First-principles data

Calculations on an ordered monolayer of the phosphonic acid C6H2F5O3P (R-PO(OH)2 → RPO3H* + H*, R = pentafluorophenyl, H* on a surface anion) on clean (111) facet of Cu2O with r2SCAN+rVV10 on rev-vdW-DF2 geometries (remark: not checked against measurements; a non-stoichiometric surface may be more stable; a small difference, which magnifies errors; at one density or more, includes a rearrangement of the surface; at one density or more, a proton has passed between the heads, so the equation gives their average form) yield a ΔE_rxn per additional molecule for a coverage change from 2.15 to 3.23 nm⁻² (exothermic if negative) of -3.1 eV.

With PBEsol, we obtain for wz-ZnO (ε = -3% (biaxial), (0001) film, collective wurtzite-to-wurtzite inversion via the layered-hexagonal geometry) a switched charge density along c divided by two (Ps) of 99.0 μC/cm².

Calculations on the etch step *Ni + *OH + HBr(g) → *Ni-Br + H2O(g) (HBr turning OH into H2O; once the site has reacted with 1 HBr) on bare NiO(100) (1.38 nm² cell) with RPBE//r2SCAN+rVV10 (remark: not checked against measurements; no Hubbard U) yield an energy of adsorption before the reaction step (negative if bound) of -0.07 eV, a reaction energy at infinite separation of both reactants and products of -0.62 eV and an energy of the adsorbed products relative to the separated reactants, before desorption of 0.06 eV.

Calculations on HCOOH(ads) → COOH(ads) + H(ads) on Mo(110) at a Cl precoverage of 8.9 nm⁻² (slab cell with a surface area of 1.12 nm²) with r2SCAN+rVV10//rev-vdW-DF2 (remark: the same calculation in rev-vdW-DF2 missed its lab check on clean surfaces' barriers; the layer rearranges into a higher form than its reference, and a lower one may exist) yield an activation energy from the adsorbed reactant of 1.03 eV, an activation energy of the reverse reaction from the separately adsorbed products of 1.20 eV and a transition-state energy relative to the gas-phase reactant of 0.74 eV.

With PBEsol, we obtain for the band of the Si-Cl stretch of Cl bonded to Si (mixed with the motion of the slab's own bonds; one mode per cell) at the reacting site before the step Cl* + H* → HCl(g) (at two bonded surface atoms (Si-Cl and Si-H)) on Si(110) surface with all other sites capped by H (1.3 nm² per periodic cell) a mean bond length ⟨r⟩ of the stretching bonds of 2.095 Å.

Calculations on an unsupported (101) thin film of I41/amd anatase TiO2 with a thickness of 5 metal-atom layers (bare surfaces) with r2SCAN+rVV10 (remark: not checked against measurements) yield an average bond length of 2-fold coordinated surface O of 1.83 Å, a mean net Bader charge of surface O coordinated to 2 metal atoms of -1.03 e, an average bond length of 3-fold coordinated surface O of 1.97 Å and a mean net Bader charge of surface O coordinated to 3 metal atoms of -1.21 e.

Calculations on the Σ65 (810)[001] symmetric tilt grain boundary in fcc Al with r2SCAN + Landauer transport (remark: this method missed its lab check) yield a resistance-area product of 0.248 fΩ m², a mean electron reflectivity of 26.6 % and a Landauer conductance per unit area of 1.069 ×10¹⁵ S/m².

With r2SCAN, we obtain for S on the O site adjacent to interstitial F in monoclinic hafnia (space group P21/c) (charge state -1, at the O site coordinated by 3 Hf at 2.04–2.14 Å) a Bader partial charge q on one hafnium atom lying 2.0 Å from the defect center of 2.57 e, a Bader partial charge q on one hafnium atom lying 2.1 Å from the defect center of 2.63 e, a Bader partial charge q on one oxygen atom lying 2.4 Å from the defect center of -1.35 e, a Bader partial charge q on one hafnium atom lying 2.5 Å from the defect center of 2.55 e, an O Bader charge averaged over 2 atoms located 2.7 Å from the center of the defect of -1.29 e and a Bader partial charge q on one oxygen atom lying 3.0 Å from the defect center of -1.26 e.

Calculations on an N atom (bonded to 6 Ti at 2.05 to 2.13 Å; 1.1 Å into the electrode from the electrode's outer plane) in a stack of monoclinic HfO2(001) slab contacted on both sides by TiN(111) with r2SCAN (remark: one small model of the interface) yield a Bader charge on N in the ground state of -1.88 e.

With DD-RSH-CAM, we obtain for interstitial Ni in zinc-blende BP (space group F-43m) a nearest-neighbor Ni-B distance (charge state +1) of 2.05 Å and a nearest-neighbor Ni-B distance (charge state 0) of 2.01 Å.

Calculations on Ti on the Al site in zinc-blende aluminum arsenide (+1 charge state, excluding phonon scattering by free carriers) with HSE06 (partly with r2SCAN force constants) + T-matrix and Boltzmann transport (remark: the same calculation in r2SCAN missed its lab check on dopants that give free carriers; the defect's scattering is probably a little low) yield a 300 K lattice thermal conductivity at a defect density of 1E17 cm-3 of 99.9 W m⁻¹ K⁻¹, a lattice component of the thermal conductivity at room temperature with 1 × 10¹⁸ defects per cm³ of 98.0 W m⁻¹ K⁻¹, a lattice thermal conductivity κl (300 K, 1e19 defects/cm³) of 83.9 W m⁻¹ K⁻¹, a 300 K lattice thermal conductivity at a defect density of 1E20 cm-3 of 44.1 W m⁻¹ K⁻¹ and a κ_lat(300 K) at a defect concentration of 1×10²¹ cm⁻³ of 15.5 W m⁻¹ K⁻¹.

With r2SCAN, we obtain for an O atom (bonded to 2 Ga and 1 Zn; 3.51 Å from the defect) at an O vacancy holding one H (charge +1; as H on metal; the missing O was bonded to 1 In, 1 Ga and 1 Zn; nearest metals Zn at 1.8 Å, In at 2.2 Å, Ga at 2.7 Å, Zn at 3.3 Å and Zn at 3.7 Å) in amorphous indium gallium zinc oxide with an atomic ratio of In:Ga:Zn = 1:3:2 (remark: not checked against measurements; a learned potential made the glass; without the cell's charged background, about 0.2 eV higher per unit of positive charge; with the core hole its sign may differ) an initial-state O 1s core-level shift (CLS) from the mean O binding energy in the defect-free film of 0.43 eV and an initial-state O 1s core-level binding energy shift relative to the same atom in the defect-free structure of 0.07 eV.

Calculations on chlorine atom in place of scandium at the Σ5 [001](310) symmetric tilt grain boundary in L12 Al3Sc (Sc-site substitution at the loosest site, GB area per solute 1.06 nm²) with r2SCAN (remark: not checked against measurements; the solute relaxes over 1 Å off that site) yield an E_seg relative to a substitutional site in bulk Al3Sc (negative if bound) of -1.81 eV.

With RPBE//r2SCAN+rVV10, we obtain for the reaction O-H* + MoO2Cl2 → O-MoO2Cl* + HCl (first ligand exchange) on TiN(111), with a full layer of O in the places of the next N, and H on one O in three (in-plane supercell area 0.93 nm²) (remark: not checked against measurements; the path was followed in a higher electronic state) an energy of adsorption before reaction, with negative values for bound states of -0.04 eV.

Calculations on one As atom filling a single Nb vacancy 3.3 Å beneath the Si-terminated (10-12) facet of NbSi2 with rev-vdW-DF2 (remark: this method missed its lab check on pure metals; metastable, as a structure with a displaced host atom lies lower; reference state: metastable, as a structure with a displaced host atom lies lower) yield an energy change on moving the impurity to this site from an equivalent site 4.1 Å below the surface of -0.27 eV.

Calculations on Mg3Hg (space group P63/mmc) (cell and coordinates from the r²SCAN meta-GGA) with HSE06 + Boltzmann transport with a constant mean free path (remark: the same calculation in r2SCAN missed its lab check; a component's sign depends on the scattering that is assumed) yield a normal Hall coefficient at 295 K (low field along a, negative for n-type conduction) of -7.65 ×10⁻¹⁰ m³/C, a normal Hall coefficient at 295 K in a weak magnetic field parallel to c (negative for n-type conduction) of -0.497 ×10⁻¹⁰ m³/C and a directional mean of the ordinary Hall coefficient for ωcτ ≪ 1 at 295 K (RH < 0 for electrons) of -5.26 ×10⁻¹⁰ m³/C.

With HISS, we obtain for one N atom replacing one O atom in amorphous In-Ga-Zn oxide (In:Ga:Zn atomic ratio 1:4:1) (at an O site with original bond lengths of 1.87 and 2.10 Å (Ga–O) and 2.18 Å (In–O), EF at the CBM, relative to ½N2 and ½O2) (remark: a learned potential made the glass; not checked against measurements, and a related check on crystals missed; a single hole may be bound too weakly; one site in one model) an E_f (q = 0) of 4.29 eV.

Calculations on the reaction [C4H12NSi]H* + Ru(EtCp)2 → [C4H12NSi]Ru(EtCp)* + EtCpH (Ru(EtCp)2 = bis(ethylcyclopentadienyl)ruthenium) at a full inhibitor layer of bis(dimethylamino)dimethylsilane (bound by SiMe2(NMe2)2 + 2 H* → SiC4H13N* + C2H7N; 2.0 per nm²), less one molecule per cell, on native oxide of tungsten, modeled as amorphous WO3 with 4.1 OH per nm² (surface cell area 1.46 nm², p = 10 Pa) with transition-state theory on rev-vdW-DF2//r2SCAN+rVV10 (remark: not checked against measurements; a structure isn't fully relaxed; one patch of a glass that a learned potential made; with estimated vibrations) yield a log10 of the net rate per site in s⁻¹ at 150 °C, ignoring competing reactions of -30.8, a log10 of the net rate per site in s⁻¹ at 250 °C, ignoring competing reactions of -25.1 and a log10 of the net rate per site in s⁻¹ at 350 °C, ignoring competing reactions of -21.3.

With RPBE on r2SCAN geometries, we obtain for vacancy-mediated migration of Co in TiAlN2 (space group I41/amd) (ordered-alloy cell, substitutional defect at N as a complex with a N monovacancy) (remark: the same calculation in r2SCAN missed its lab check; a lower path may be missing) an activation energy for diffusion with a frozen-in vacancy concentration of 2.13 eV.

Calculations on a 5-layer stack of BN in Ab Bc Ca Ac Cb stacking (stacking listed bottom to top, anions in uppercase) with rev-vdW-DF2 with spin-orbit coupling (remark: not checked against measurements) yield an E_CBM(M) − E_vac (top side) of -1.657 eV, a contribution of layer 1 from the bottom to the conduction band minimum of 2 %, a contribution of layer 2 from the bottom to the conduction band minimum of 13 %, a contribution of layer 3 from the bottom to the conduction band minimum of 35 %, a contribution of layer 4 from the bottom to the conduction band minimum of 36 % and a contribution of layer 5 from the bottom to the conduction band minimum of 13 %.

With r2SCAN, we obtain for one excess Mg atom in hydrogenated a-SiCN at 39 at.% H (charge state q = +2, electron chemical potential at midgap, average over the cells' most stable sites) (remark: not checked against measurements; the glass is a bond-switching model; the glass settled further in some cells) a formation energy with μ_Mg = E(bulk Mg) of 1.55 eV and an E_sol (ref. free Mg atom) of -0.16 eV.

Calculations on a single Ir atom adsorbed on Ir(111) with 3.9 preadsorbed I atoms per nm² (slab cell with a surface area of 1.03 nm²) with r2SCAN+rVV10//rev-vdW-DF2 (remark: the same calculation in rev-vdW-DF2 missed its lab check on clean surfaces) yield a formation energy referenced to solid Ir of 1.73 eV and a ΔΔE_ads vs. clean surface (positive = weaker binding) of -0.20 eV.

Calculations on an N vacancy near the interface of Si3N4 on the polar faces of Al0.25Ga0.75N (3.3 Å into the Al0.25Ga0.75N from interface 2, the N face, (000-1), of Al0.25Ga0.75N against Si3N4, at a site bonded to 1 Al + 3 Ga) with HSE06 (remark: one site in one model; not converged with the cell's size; this method missed its lab check) yield an effective Hubbard correlation energy U of the defect at charge +2 of -0.25 eV.

With r2SCAN, we obtain for interstitial Al (Al(i)) diffusion in wurtzite gallium(III) nitride (space group P63mc) (path: the lowest for long-range travel within one plane, charge +3) (remark: it may have changed its form; not checked against measurements) a migration energy at -2% biaxial strain in the (001) plane of 1.276 eV and a migration energy at +2% biaxial strain in the (001) plane of 1.098 eV.